First-principles data

Within transition-state theory on HSE06-D3(BJ)//r²SCAN+rVV10, the reaction [C4H9S]* + Hf(OtBu)4 → OtBu* + [C4H9S]Hf(OtBu)3 (Hf(OtBu)4 = tetrakis(tert-butoxo)hafnium) at a full inhibitor layer of butanethiol (bound by BuSH + OH* → C4H9S* + H2O; 3.3 per nm²) on amorphous HfO2 with 6.7 OH/nm² (1.19 nm² supercell, gas pressure 10 Pa) (remark: not checked against measurements; crowded by its periodic images; from a constrained structure, not a true saddle; one patch of a glass that a learned potential made; the separated products may be too high; with estimated vibrations) is found to have a log10(r_net / s⁻¹) per site at 150 °C, competing reactions neglected of -20.1, a log10(r_net / s⁻¹) per site at 250 °C, competing reactions neglected of -17.7 and a log10(r_net / s⁻¹) per site at 350 °C, competing reactions neglected of -16.0.
Within transition-state theory on optB88-vdW//r²SCAN+rVV10, the reaction O-H* + Mo(C6H6)2 → O-Mo(C6H6)(C6H6·H)* on m-ZrO2(-111) hydroxylated with 4.5 bridging OH nm⁻² (1.33 nm² supercell, gas pressure 10 Pa) (remark: r2SCAN+rVV10 missed its lab check on sticking probabilities; a lower path may exist; a structure isn't fully relaxed; from a constrained structure, not a true saddle; with estimated vibrations) is found to have a log10(r_net / s⁻¹) per site at 150 °C, competing reactions neglected of -21.6, a log10(r_net / s⁻¹) per site at 250 °C, competing reactions neglected of -17.6, a log10(r_net / s⁻¹) per site at 350 °C, competing reactions neglected of -14.8 and a log10(r_net / s⁻¹) per site at 450 °C, competing reactions neglected of -12.8.
Within transition-state theory on r²SCAN+rVV10, the reaction Ru(EtCp)2 → C14H17Ru* + H* (by C-H scission; Ru(EtCp)2 = bis(ethylcyclopentadienyl)ruthenium) at a full inhibitor layer of chlorotrimethylsilane (bound by SiMe3Cl → SiC3H8Cl* + ½ H2; 1.9 per nm²) on bare Ru(0001) slab (1.57 nm² supercell, gas pressure 10 Pa) (remark: not checked against measurements; an unconfirmed saddle; assumes that the H is carried off; other bonds change too; the inhibitors move aside, over an unknown barrier; with estimated vibrations) is found to have a log10(r_net / s⁻¹) per site at 150 °C, competing reactions neglected of 4.2, a log10(r_net / s⁻¹) per site at 250 °C, competing reactions neglected of 4.1 and a log10(r_net / s⁻¹) per site at 350 °C, competing reactions neglected of 4.1.
Within transition-state theory on HSE06-D3(BJ)//r²SCAN+rVV10, the reaction GeH4 → GeH3* + H* on unpassivated, adsorbate-free p(2x2) Ge(100) with asymmetric surface dimers (1.28 nm² supercell, gas pressure 10 Pa) (remark: r2SCAN+rVV10 missed its lab check on sticking probabilities; a by-product's leaving isn't counted; a lower path may exist; the product can fall back, so it assumes a further step that takes 1 s) is found to have a log10(r_net / s⁻¹) per site at 150 °C, competing reactions neglected of -1.0, a log10(r_net / s⁻¹) per site at 250 °C, competing reactions neglected of -0.5, a log10(r_net / s⁻¹) per site at 350 °C, competing reactions neglected of -0.1 and a log10(r_net / s⁻¹) per site at 450 °C, competing reactions neglected of -0.5.
Within transition-state theory on optB88-vdW//r²SCAN+rVV10, the reaction O-H* + Mo(MeCp)(CO)2(NO) → O-Mo(CO)2(NO)* + MeCpH (Mo(MeCp)(CO)2(NO) = dicarbonyl(methylcyclopentadienyl)(nitrosyl)molybdenum) on amorphous SiO2 with 4.1 OH per nm² (1.45 nm² cell, gas at 10 Pa) (remark: r2SCAN+rVV10 missed its lab check on sticking probabilities; one patch of a glass that a learned potential made; the slab has a lower form) is found to have a log10(r_net / s⁻¹) per site at 150 °C, competing reactions neglected of -7.5, a log10(r_net / s⁻¹) per site at 250 °C, competing reactions neglected of -5.8, a log10(r_net / s⁻¹) per site at 350 °C, competing reactions neglected of -5.0 and a log10(r_net / s⁻¹) per site at 450 °C, competing reactions neglected of -4.5.
Within transition-state theory on rev-vdW-DF2//r²SCAN+rVV10, the reaction O-H* + Ti(NMe2)4 → O-Ti(NMe2)3* + HNMe2 (Ti(NMe2)4 = tetrakis(dimethylamido)titanium) at a full inhibitor layer of acetic acid (bound by AcOH + OH* → C2H3O2* + H2O; 4.1 per nm²), less one molecule per cell, on amorphous TiO2 with 4.1 OH per nm² (1.46 nm² cell, gas at 10 Pa) (remark: not checked against measurements; from a constrained structure, not a true saddle; one patch of a glass that a learned potential made; with estimated vibrations) is found to have a log10(r_net / s⁻¹) per site at 150 °C, competing reactions neglected of -1.4, a log10(r_net / s⁻¹) per site at 250 °C, competing reactions neglected of -2.6 and a log10(r_net / s⁻¹) per site at 350 °C, competing reactions neglected of -3.3.
Within transition-state theory on optB88-vdW//r²SCAN+rVV10, the reaction Ru(tmm)(CO)3 → Ru(tmm)(CO)2* + CO (Ru(tmm)(CO)3 = tricarbonyl(trimethylenemethane)ruthenium) at a full inhibitor layer of bis(dimethylamino)dimethylsilane (bound by SiMe2(NMe2)2 + H* → SiC4H12N* + C2H7N; 1.8 per nm²), less one molecule per cell, on amorphous Al2O3 with 7.2 OH/nm² (1.11 nm² supercell, gas pressure 10 Pa) (remark: not checked against measurements; an unconfirmed saddle; one patch of a glass that a learned potential made; the slab has a lower form; with estimated vibrations) is found to have a log10(r_net / s⁻¹) per site at 150 °C, competing reactions neglected of -7.7, a log10(r_net / s⁻¹) per site at 250 °C, competing reactions neglected of -6.3 and a log10(r_net / s⁻¹) per site at 350 °C, competing reactions neglected of -5.3.
Within transition-state theory on r²SCAN+rVV10, the reaction Hf(NMe2)4 → Hf(NMe2)3* + NMe2* (Hf(NMe2)4 = tetrakis(dimethylamido)hafnium) at a full inhibitor layer of butanethiol (bound by BuSH → C4H9S* + ½ H2; 5.9 per nm²) on bare Mo(110) slab (1.54 nm² supercell, gas pressure 10 Pa) (remark: not checked against measurements; a surface atom is drawn up, over an unknown barrier; from a constrained structure, not a true saddle; the final products' energy is unknown; with estimated vibrations) is found to have a log10(r_net / s⁻¹) per site at 150 °C, competing reactions neglected of -87.8, a log10(r_net / s⁻¹) per site at 250 °C, competing reactions neglected of -72.2 and a log10(r_net / s⁻¹) per site at 350 °C, competing reactions neglected of -61.6.
Within transition-state theory on HSE06-D3(BJ)//r²SCAN+rVV10, the reaction N-H* + Hf(NMe2)4 → N-Hf(NMe2)3* + HNMe2 (Hf(NMe2)4 = tetrakis(dimethylamido)hafnium) on a-Si3N4 with an areal density of 4.3 per nm² for NH2 and 4.3 per nm² for NH (1.16 nm² supercell, gas pressure 10 Pa) (remark: r2SCAN+rVV10 missed its lab check on sticking probabilities; crowded by its periodic images; includes a surface proton's move; its edge-sharing tetrahedra may be unusually reactive; one patch of a glass that a learned potential made; the adsorbed molecule has a nearly broken bond; the slab has a lower form) is found to have a log10(r_net / s⁻¹) per site at 150 °C, competing reactions neglected of 3.8, a log10(r_net / s⁻¹) per site at 250 °C, competing reactions neglected of 2.1, a log10(r_net / s⁻¹) per site at 350 °C, competing reactions neglected of 0.7 and a log10(r_net / s⁻¹) per site at 450 °C, competing reactions neglected of -0.3.
Within transition-state theory on rev-vdW-DF2//r²SCAN+rVV10, the reaction Mo(CO)5* + H2 → Mo(CO)5(H2) (which leaves the surface) on AlN(0001), with NH2 on three in four of the top Al atoms and NH3 on the rest, carrying the product of Mo(CO)6 → Mo(CO)5* + CO (1.00 nm² cell, gas at 10 Pa) (remark: not checked against measurements; the polar slab has an unscreened field) is found to have a log10(r_net / s⁻¹) per site at 150 °C, competing reactions neglected of -6.0, a log10(r_net / s⁻¹) per site at 250 °C, competing reactions neglected of -4.0, a log10(r_net / s⁻¹) per site at 350 °C, competing reactions neglected of -2.6 and a log10(r_net / s⁻¹) per site at 450 °C, competing reactions neglected of -1.6.
The reaction Ru(tmm)(CO)3 → Ru(tmm)(CO)2* + CO* (Ru(tmm)(CO)3 = tricarbonyl(trimethylenemethane)ruthenium) at a full inhibitor layer of 1-hexyne (bound by BuCCH → C6H9* + ½ H2; 5.6 per nm²) on bare TiN(100) (1.78 nm² cell, gas at 10 Pa) was studied in transition-state theory on r²SCAN+rVV10 (remark: not checked against measurements; a higher saddle may lie on the way; a spectator ligand has slipped on or left its metal; an unconfirmed saddle; its electronic state is in doubt; the inhibitors move aside, over an unknown barrier; the product can fall back, so it assumes a further step that takes 1 s; with estimated vibrations), where its log10(r_net / s⁻¹) per site at 150 °C, competing reactions neglected equals -28.2, its log10(r_net / s⁻¹) per site at 250 °C, competing reactions neglected equals -24.8 and its log10(r_net / s⁻¹) per site at 350 °C, competing reactions neglected equals -23.0.
Within transition-state theory on rev-vdW-DF2//r²SCAN+rVV10, the reaction AlMe2(OiPr) → C5H12AlO* + H* (by C-H scission; AlMe2(OiPr) = isopropoxodimethylaluminium) at a full inhibitor layer of acetylacetone (enol) (bound by Hacac → C5H7O2* + ½ H2; 2.7 per nm²) on bare Cu(111) (1.48 nm² cell, gas at 10 Pa) (remark: not checked against measurements; the inhibitors move aside, over an unknown barrier; with estimated vibrations) is found to have a log10(r_net / s⁻¹) per site at 150 °C, competing reactions neglected of -12.5, a log10(r_net / s⁻¹) per site at 250 °C, competing reactions neglected of -10.0 and a log10(r_net / s⁻¹) per site at 350 °C, competing reactions neglected of -8.6.
The reaction O-H* + RuO4 → O-RuO3(OH)* on amorphous WO3, OH coverage 4.1 nm⁻² (native WOx model) (1.46 nm² supercell, gas pressure 10 Pa) was studied in transition-state theory on rev-vdW-DF2//r²SCAN+rVV10 (remark: this method missed its lab check on sticking probabilities; a lower path may exist; one patch of a glass that a learned potential made; the product can fall back, so it assumes a further step that takes 1 s; the product isn't quite the equation's; with estimated vibrations), where its log10(r_net / s⁻¹) per site at 150 °C, competing reactions neglected equals -17.3, its log10(r_net / s⁻¹) per site at 250 °C, competing reactions neglected equals -16.2, its log10(r_net / s⁻¹) per site at 350 °C, competing reactions neglected equals -15.5 and its log10(r_net / s⁻¹) per site at 450 °C, competing reactions neglected equals -14.9.
Within transition-state theory on rev-vdW-DF2//r²SCAN+rVV10, the reaction [C2H3O2]* + Mo(CO)6 → [C2H3O2]Mo(CO)5* + CO at a full inhibitor layer of acetic acid (bound by AcOH → C2H3O2* + ½ H2; 7.4 per nm²), less one molecule per cell, on bare W(110) slab (1.48 nm² supercell, gas pressure 10 Pa) (remark: not checked against measurements; a lower path may exist; with estimated vibrations) is found to have a log10(r_net / s⁻¹) per site at 150 °C, competing reactions neglected of -23.8, a log10(r_net / s⁻¹) per site at 250 °C, competing reactions neglected of -19.7 and a log10(r_net / s⁻¹) per site at 350 °C, competing reactions neglected of -17.0.
The reaction Ru(tmm)(CO)3 → Ru(CO)3* + tmm* (Ru(tmm)(CO)3 = tricarbonyl(trimethylenemethane)ruthenium) at a full inhibitor layer of butanethiol (bound by BuSH → C4H9S* + H*; 5.1 per nm²) on bare C54-phase TiSi2(001) (1.57 nm² supercell, gas pressure 10 Pa) was studied in transition-state theory on optB88-vdW//r²SCAN+rVV10 (remark: not checked against measurements; a surface atom is drawn up, over an unknown barrier; from a constrained structure, not a true saddle; its electronic state is in doubt; other bonds change too; the final products' energy is unknown; the slab has a lower form; with estimated vibrations), where its log10(r_net / s⁻¹) per site at 150 °C, competing reactions neglected equals -37.0, its log10(r_net / s⁻¹) per site at 250 °C, competing reactions neglected equals -30.4 and its log10(r_net / s⁻¹) per site at 350 °C, competing reactions neglected equals -25.8.
Within transition-state theory on rev-vdW-DF2//r²SCAN+rVV10, the reaction Ru(tmm)(CO)3 → Ru(tmm)(CO)2* + CO (Ru(tmm)(CO)3 = tricarbonyl(trimethylenemethane)ruthenium) at a full inhibitor layer of (dimethylamino)trimethylsilane (bound by SiMe3(NMe2) + H* → SiC3H9* + C2H7N; 2.5 per nm²), less one molecule per cell, on amorphous Si2N2O surface terminated with 1.7 NH2, 3.4 OH and 3.4 NH groups per nm² (1.18 nm² supercell, gas pressure 10 Pa) (remark: not checked against measurements; its edge-sharing tetrahedra may be unusually reactive; one patch of a glass that a learned potential made; the slab has a lower form; with estimated vibrations) is found to have a log10(r_net / s⁻¹) per site at 150 °C, competing reactions neglected of -17.4, a log10(r_net / s⁻¹) per site at 250 °C, competing reactions neglected of -14.1 and a log10(r_net / s⁻¹) per site at 350 °C, competing reactions neglected of -11.8.
Within transition-state theory on HSE06-D3(BJ)//r²SCAN+rVV10, the reaction O-H* + Mo(NMe2)4 → O-Mo(NMe2)3* + HNMe2 (Mo(NMe2)4 = tetrakis(dimethylamido)molybdenum) on wurtzite CoO(0001) with 5.7 bridging OH per nm² (a model of cobalt's native oxide) (1.40 nm² cell, gas at 10 Pa) (remark: r2SCAN+rVV10 missed its lab check on sticking probabilities; a spin crossing wasn't calculated; an electron probably moves on adsorption; includes a rearrangement of the surface) is found to have a log10(r_net / s⁻¹) per site at 150 °C, competing reactions neglected of 4.2, a log10(r_net / s⁻¹) per site at 250 °C, competing reactions neglected of 4.1, a log10(r_net / s⁻¹) per site at 350 °C, competing reactions neglected of 4.1 and a log10(r_net / s⁻¹) per site at 450 °C, competing reactions neglected of 4.0.
Within transition-state theory on r²SCAN+rVV10, the reaction [C6H5N]H* + Ru(EtCp)2 → [C6H5N]Ru(EtCp)* + EtCpH (Ru(EtCp)2 = bis(ethylcyclopentadienyl)ruthenium) at a full inhibitor layer of aniline (bound by aniline → C6H6N* + ½ H2; 3.4 per nm²) on bare WC(0001), ending in W (0.88 nm² supercell, gas pressure 10 Pa) (remark: not checked against measurements; crowded by its periodic images; the product can fall back, so it assumes a further step that takes 1 s; with estimated vibrations) is found to have a log10(r_net / s⁻¹) per site at 150 °C, competing reactions neglected of -17.6, a log10(r_net / s⁻¹) per site at 250 °C, competing reactions neglected of -17.0 and a log10(r_net / s⁻¹) per site at 350 °C, competing reactions neglected of -15.4.
The reaction [C2H3O2]* + HfCl4 → Cl* + [C2H3O2]HfCl3* at a full inhibitor layer of acetic acid (bound by AcOH + OH* → C2H3O2* + H2O; 3.9 per nm²), less one molecule per cell, on amorphous Ta2O5 with 4.7 OH/nm² (1.27 nm² supercell, gas pressure 10 Pa) was studied in transition-state theory on rev-vdW-DF2//r²SCAN+rVV10 (remark: not checked against measurements; from a constrained structure, not a true saddle; in the adsorbed product the ligand only bridges to the surface; one patch of a glass that a learned potential made; the product can fall back, so it assumes a further step that takes 1 s; the slab has a lower form; with estimated vibrations), where its log10(r_net / s⁻¹) per site at 150 °C, competing reactions neglected equals 0.0, its log10(r_net / s⁻¹) per site at 250 °C, competing reactions neglected equals 0.0 and its log10(r_net / s⁻¹) per site at 350 °C, competing reactions neglected equals -0.1.
Within transition-state theory on r²SCAN+rVV10, the reaction hexyne → C6H10* (in which the surface's Si-Si bond parts; hexyne = 3-hexyne) on silicon (100) surface, 2×1 dimer reconstruction, with one hydrogen atom on each dimer atom (1.18 nm² supercell, gas pressure 10 Pa) (remark: this method missed its lab check on sticking probabilities; with estimated vibrations) is found to have a log10(r_net / s⁻¹) per site at 150 °C, competing reactions neglected of -18.5, a log10(r_net / s⁻¹) per site at 250 °C, competing reactions neglected of -15.2, a log10(r_net / s⁻¹) per site at 350 °C, competing reactions neglected of -12.8 and a log10(r_net / s⁻¹) per site at 450 °C, competing reactions neglected of -11.1.